| compound | case | method | remark | conduction-band offset from the electrode Fermi level (P away from the interface) [eV] | electron Schottky barrier height with polarization pointing toward the interface [eV] | φBp at the interface where P points from the electrode into the film [eV] | hole barrier height for polarization directed toward the interface [eV] |
|---|---|---|---|---|---|---|---|
| a shorted capacitor of wurtzite Al0.67Sc0.33N (0001) between Mo(110) electrodes | 8 cation planes thick, ordered alloy with zigzag chains of the rarer cation, bcc Mo strained to fit the film, abrupt single-domain model, with 1 N removed and 1 O added for each outermost cation at its top interface, polarized toward the top interface | LDA on r²SCAN+rVV10 geometries | the same calculation in HSE06 missed its lab check | 0.61 | 0.61 | 2.05 | 2.05 |
| a shorted capacitor of polar (Pca21) Hf0.5Zr0.5O2 (001) between Ta-ended TaN(111) electrodes | 8 cation planes thick, ordered alloy, rock-salt TaN strained to fit the film, abrupt single-domain model, polarization counted from cubic fluorite, with 1/2 N added for each outermost cation at its top interface, polarized toward the top interface | PBEsol on r²SCAN+rVV10 geometries | the same calculation in HSE06 missed its lab check; an electrode reconstructed; the film became distorted at an interface | 0.90 | 0.76 | 3.13 | 3.27 |
| a shorted capacitor of polar (Pca21) Hf0.5Zr0.5O2 (001) between SrO-ended SrVO3(001) electrodes | 8 cation planes thick, ordered alloy, cubic perovskite SrVO3 strained to fit the film, abrupt single-domain model, polarization counted from cubic fluorite | self-consistent HSE06 on r²SCAN+rVV10 geometries | the same calculation in HSE06 missed its lab check; the electrode is strained by up to 6.8%; sensitive to spin; a hybrid is unreliable in the metal | 1.75 | 2.67 | 4.02 | 3.11 |
| a shorted capacitor of wurtzite Al0.86Sc0.14N (0001) between Ir(111) electrodes | 8 cation planes thick, ordered alloy with zigzag chains of the rarer cation, fcc Ir strained to fit the film, abrupt single-domain model | HSE06 band edges on the r²SCAN+rVV10 line-up | this method missed its lab check | 2.56 | 2.86 | 2.29 | 2.00 |